Calculated properties

compound	space group	system	functional	result
GeAs	R3m	-	r²SCAN	bulk modulus B 37 GPa
Pd4CaBaSi4	P4/nmm	-	r²SCAN	enthalpy of formation -0.73 eV per atom
TiHfSr2O6	P21/c	-	HSE06	volume per atom 12.7 Å³/atom
Ge4Te3Se4	P-1	-	r2SCAN+rVV10	volume per atom 28.9 Å³/atom
Hf2Sc6KN9	P-3m1	-	r²SCAN	computed VBM–CBM gap 0.72 eV
beta1-Cu3Al	Fm-3m	(110) surface	the study of adsorption in HSE06 (starting from r2SCAN's structures)	E_ads of COOH (HSE06) -0.74 eV; HSE06 adsorption energy difference (COOH minus HCOO) 0.94 eV; E_ads of HCOO (HSE06) -1.68 eV
K2AuHgC8	P-6m2	-	r²SCAN	enthalpy of formation -0.14 eV per atom
Mg15Te4Se11	P-3m1	-	r²SCAN	bulk modulus B 61 GPa